Calculated properties

r2SCAN+rVV10 shifted to the HSE06 gap run on Cs3LaNd2Se6 in C2/m (remark: 4f levels left out) finished: absorption threshold for vertical transitions at α = 1 μm⁻¹ = 3.13 eV, calculated absorption onset energy minus bandgap = 0.44 eV, absorption threshold for vertical transitions at α = 10 μm⁻¹ = 3.26 eV, linear absorption coefficient (direct transitions, 589 nm) = 0.00 per μm, theoretical maximum power conversion efficiency of a 0.5 μm thick solar cell from direct absorption = 2.8 %
r2SCAN shifted to the HSE06 gap run on K3PmSm2O6 in C2/m (remark: 4f levels left out) finished: absorption threshold for vertical transitions at α = 1 μm⁻¹ = 5.36 eV, calculated absorption onset energy minus bandgap = 0.10 eV, absorption threshold for vertical transitions at α = 10 μm⁻¹ = 5.55 eV, linear absorption coefficient (direct transitions, 589 nm) = 0.00 per μm, theoretical maximum power conversion efficiency of a 0.5 μm thick solar cell from direct absorption = 0.0 %
r2SCAN shifted to the HSE06 gap run on Rb4KReO6 in C2/m finished: absorption threshold for vertical transitions at α = 1 μm⁻¹ = 4.02 eV, calculated absorption onset energy minus bandgap = 0.31 eV, absorption threshold for vertical transitions at α = 10 μm⁻¹ = 4.35 eV, linear absorption coefficient (direct transitions, 589 nm) = 0.00 per μm, theoretical maximum power conversion efficiency of a 0.5 μm thick solar cell from direct absorption = 0.0 %
r2SCAN+U shifted to the HSE06 gap run on Ce2NBr3 in I4_1/a finished: absorption threshold for vertical transitions at α = 1 μm⁻¹ = 3.84 eV, calculated absorption onset energy minus bandgap = 0.03 eV, absorption threshold for vertical transitions at α = 10 μm⁻¹ = 5.58 eV, linear absorption coefficient (direct transitions, 589 nm) = 0.00 per μm, theoretical maximum power conversion efficiency of a 0.5 μm thick solar cell from direct absorption = 0.2 %
r2SCAN shifted to the HSE06 gap run on SmHP4O12 in P-1 (remark: 4f levels left out) finished: absorption threshold for vertical transitions at α = 1 μm⁻¹ = 8.47 eV, calculated absorption onset energy minus bandgap = 0.56 eV, absorption threshold for vertical transitions at α = 10 μm⁻¹ = 8.66 eV, linear absorption coefficient (direct transitions, 589 nm) = 0.00 per μm, theoretical maximum power conversion efficiency of a 0.5 μm thick solar cell from direct absorption = 0.0 %
r2SCAN shifted to the HSE06 gap run on Ag3PoF7 in Cm finished: absorption threshold for vertical transitions at α = 1 μm⁻¹ = 4.00 eV, calculated absorption onset energy minus bandgap = 0.05 eV, absorption threshold for vertical transitions at α = 10 μm⁻¹ = 4.43 eV, linear absorption coefficient (direct transitions, 589 nm) = 0.00 per μm, theoretical maximum power conversion efficiency of a 0.5 μm thick solar cell from direct absorption = 0.0 %
r2SCAN+rVV10 shifted to the HSE06 gap run on K2HgPt(CN)6·2H2O in P2_1/c finished: absorption threshold for vertical transitions at α = 1 μm⁻¹ = 3.78 eV, calculated absorption onset energy minus bandgap = 0.00 eV, absorption threshold for vertical transitions at α = 10 μm⁻¹ = 4.23 eV, linear absorption coefficient (direct transitions, 589 nm) = 0.00 per μm, theoretical maximum power conversion efficiency of a 0.5 μm thick solar cell from direct absorption = 0.3 %
r2SCAN shifted to the HSE06 gap + SOC run on BiVO4 in C2 finished: absorption threshold for vertical transitions at α = 1 μm⁻¹ = 4.16 eV, calculated absorption onset energy minus bandgap = 0.18 eV, absorption threshold for vertical transitions at α = 10 μm⁻¹ = 4.57 eV, linear absorption coefficient (direct transitions, 589 nm) = 0.00 per μm, theoretical maximum power conversion efficiency of a 0.5 μm thick solar cell from direct absorption = 0.0 %
r2SCAN+rVV10 shifted to the HSE06 gap run on C6H8O6 in P2_1 finished: absorption threshold for vertical transitions at α = 1 μm⁻¹ = 6.39 eV, calculated absorption onset energy minus bandgap = 0.20 eV, absorption threshold for vertical transitions at α = 10 μm⁻¹ = 7.46 eV, linear absorption coefficient (direct transitions, 589 nm) = 0.00 per μm, theoretical maximum power conversion efficiency of a 0.5 μm thick solar cell from direct absorption = 0.0 %
r2SCAN+U shifted to the HSE06 gap run on SrNi3(CO3)4 in R32 finished: absorption threshold for vertical transitions at α = 1 μm⁻¹ = 5.27 eV, calculated absorption onset energy minus bandgap = 0.26 eV, absorption threshold for vertical transitions at α = 10 μm⁻¹ = 5.85 eV, linear absorption coefficient (direct transitions, 589 nm) = 0.00 per μm, theoretical maximum power conversion efficiency of a 0.5 μm thick solar cell from direct absorption = 0.0 %
r2SCAN+rVV10 shifted to the HSE06 gap run on TlScGa2Br6 in R3 finished: absorption threshold for vertical transitions at α = 1 μm⁻¹ = 3.12 eV, calculated absorption onset energy minus bandgap = 0.18 eV, absorption threshold for vertical transitions at α = 10 μm⁻¹ = 3.46 eV, linear absorption coefficient (direct transitions, 589 nm) = 0.00 per μm, theoretical maximum power conversion efficiency of a 0.5 μm thick solar cell from direct absorption = 3.0 %
r2SCAN+rVV10 shifted to the HSE06 gap run on Sc(HCO2)3 in R-3c finished: absorption threshold for vertical transitions at α = 1 μm⁻¹ = 5.81 eV, calculated absorption onset energy minus bandgap = 0.26 eV, absorption threshold for vertical transitions at α = 10 μm⁻¹ = 6.08 eV, linear absorption coefficient (direct transitions, 589 nm) = 0.00 per μm, theoretical maximum power conversion efficiency of a 0.5 μm thick solar cell from direct absorption = 0.0 %
r2SCAN+rVV10 shifted to the HSE06 gap run on SbCl4F in I-4 finished: absorption threshold for vertical transitions at α = 1 μm⁻¹ = 3.02 eV, calculated absorption onset energy minus bandgap = 0.23 eV, absorption threshold for vertical transitions at α = 10 μm⁻¹ = 4.29 eV, linear absorption coefficient (direct transitions, 589 nm) = 0.00 per μm, theoretical maximum power conversion efficiency of a 0.5 μm thick solar cell from direct absorption = 4.2 %
r2SCAN+U shifted to the HSE06 gap run on AcFeHfO5 in C2/c finished: absorption threshold for vertical transitions at α = 1 μm⁻¹ = 4.51 eV, calculated absorption onset energy minus bandgap = 0.09 eV, absorption threshold for vertical transitions at α = 10 μm⁻¹ = 4.91 eV, linear absorption coefficient (direct transitions, 589 nm) = 0.00 per μm, theoretical maximum power conversion efficiency of a 0.5 μm thick solar cell from direct absorption = 0.0 %
r2SCAN shifted to the HSE06 gap run on Rb2SrV4O12 in P4/nbm finished: absorption threshold for vertical transitions at α = 1 μm⁻¹ = 4.62 eV, calculated absorption onset energy minus bandgap = 0.21 eV, absorption threshold for vertical transitions at α = 10 μm⁻¹ = 4.96 eV, linear absorption coefficient (direct transitions, 589 nm) = 0.00 per μm, theoretical maximum power conversion efficiency of a 0.5 μm thick solar cell from direct absorption = 0.0 %
r2SCAN shifted to the HSE06 gap run on Y2HfO5 in Pnma finished: absorption threshold for vertical transitions at α = 1 μm⁻¹ = 5.78 eV, calculated absorption onset energy minus bandgap = 0.25 eV, absorption threshold for vertical transitions at α = 10 μm⁻¹ = 6.53 eV, linear absorption coefficient (direct transitions, 589 nm) = 0.00 per μm, theoretical maximum power conversion efficiency of a 0.5 μm thick solar cell from direct absorption = 0.0 %
r2SCAN shifted to the HSE06 gap + SOC run on BiGa2AlO6 in C2/c finished: absorption threshold for vertical transitions at α = 1 μm⁻¹ = 4.27 eV, calculated absorption onset energy minus bandgap = 0.38 eV, absorption threshold for vertical transitions at α = 10 μm⁻¹ = 4.50 eV, linear absorption coefficient (direct transitions, 589 nm) = 0.00 per μm, theoretical maximum power conversion efficiency of a 0.5 μm thick solar cell from direct absorption = 0.0 %
r2SCAN shifted to the HSE06 gap run on BaAg2F8 in I422 finished: absorption threshold for vertical transitions at α = 1 μm⁻¹ = 4.02 eV, calculated absorption onset energy minus bandgap = 0.26 eV, absorption threshold for vertical transitions at α = 10 μm⁻¹ = 5.20 eV, linear absorption coefficient (direct transitions, 589 nm) = 0.00 per μm, theoretical maximum power conversion efficiency of a 0.5 μm thick solar cell from direct absorption = 0.0 %
r2SCAN shifted to the HSE06 gap run on K2Mg2Nb4O13 in C2/m finished: absorption threshold for vertical transitions at α = 1 μm⁻¹ = 4.71 eV, calculated absorption onset energy minus bandgap = 0.23 eV, absorption threshold for vertical transitions at α = 10 μm⁻¹ = 5.43 eV, linear absorption coefficient (direct transitions, 589 nm) = 0.00 per μm, theoretical maximum power conversion efficiency of a 0.5 μm thick solar cell from direct absorption = 0.0 %
r2SCAN shifted to the HSE06 gap run on Na2Mo2O7 in P-1 finished: absorption threshold for vertical transitions at α = 1 μm⁻¹ = 5.34 eV, calculated absorption onset energy minus bandgap = 0.08 eV, absorption threshold for vertical transitions at α = 10 μm⁻¹ = 5.43 eV, linear absorption coefficient (direct transitions, 589 nm) = 0.00 per μm, theoretical maximum power conversion efficiency of a 0.5 μm thick solar cell from direct absorption = 0.0 %
r2SCAN+rVV10 shifted to the HSE06 gap run on C6H14N2O10 in P-1 finished: absorption threshold for vertical transitions at α = 1 μm⁻¹ = 4.38 eV, calculated absorption onset energy minus bandgap = 0.11 eV, absorption threshold for vertical transitions at α = 10 μm⁻¹ = 5.86 eV, linear absorption coefficient (direct transitions, 589 nm) = 0.00 per μm, theoretical maximum power conversion efficiency of a 0.5 μm thick solar cell from direct absorption = 0.0 %
r2SCAN+U shifted to the HSE06 gap run on Ba5Nd8Mn4O21 in I4/m (remark: 4f levels left out) finished: absorption threshold for vertical transitions at α = 1 μm⁻¹ = 3.91 eV, calculated absorption onset energy minus bandgap = 0.83 eV, absorption threshold for vertical transitions at α = 10 μm⁻¹ = 5.25 eV, linear absorption coefficient (direct transitions, 589 nm) = 0.00 per μm, theoretical maximum power conversion efficiency of a 0.5 μm thick solar cell from direct absorption = 0.7 %
r2SCAN shifted to the HSE06 gap run on BaCl2F8 in I-4 finished: absorption threshold for vertical transitions at α = 1 μm⁻¹ = 5.55 eV, calculated absorption onset energy minus bandgap = 0.07 eV, absorption threshold for vertical transitions at α = 10 μm⁻¹ = 6.41 eV, linear absorption coefficient (direct transitions, 589 nm) = 0.00 per μm, theoretical maximum power conversion efficiency of a 0.5 μm thick solar cell from direct absorption = 0.0 %
r2SCAN shifted to the HSE06 gap run on ZnSc2GeO6 in R3 finished: absorption threshold for vertical transitions at α = 1 μm⁻¹ = 5.46 eV, calculated absorption onset energy minus bandgap = 0.17 eV, absorption threshold for vertical transitions at α = 10 μm⁻¹ = 6.11 eV, linear absorption coefficient (direct transitions, 589 nm) = 0.00 per μm, theoretical maximum power conversion efficiency of a 0.5 μm thick solar cell from direct absorption = 0.0 %